First-principles data

| crystal | system | method | remark | E_a from the adsorbed state [eV] | ΔE_TS (relative to the separated reactants) [eV] | reverse barrier from the adsorbed products [eV] |
|---|---|---|---|---|---|---|
| hydroxylated α-cristobalite SiO2(101) surface with a single-silanol density of 4.9 OH/nm² | etch step (*O)3Si(OH) + H2O(g) + H2O(g) → (*O)2Si(OH)2 + *OH + H2O(g) (H2O breaking the Si-O back bond, with a second H2O as the proton's relay), 1.63 nm² cell | rev-vdW-DF2//r²SCAN+rVV10 | r2SCAN+rVV10 missed its lab check on barriers; a higher saddle may lie on the way | 1.68 | 0.26 | 0.19 |
| Si(111):H with one H per top Si | etch step (*Si)GeH2Cl + HF(g) + H2O(g) → *SiH + GeH2ClF(g) + H2O(g) (HF breaking the last Ge-Si back bond, with H2O as the proton's relay), 1.15 nm² cell | ωB97M-V//r²SCAN+rVV10 with a CCSD(T) cluster correction | r2SCAN+rVV10 missed its lab check on barriers | 2.13 | 1.42 | 1.91 |